Calculated properties

Within DFT-PBEsol, trigonal In8P4As3Sb in #156 is found to have an elastic tensor component C44 of 21.98 GPa, a VRH Poisson's ratio of 0.302, a hardness (Vickers, empirical estimate) of 3.984 GPa, a v_L (polycrystal) of 4.217 km/s, an aggregate shear-wave velocity V_S of 2.244 km/s and a Debye temperature Θ_D from the average sound velocity of 247.2 K.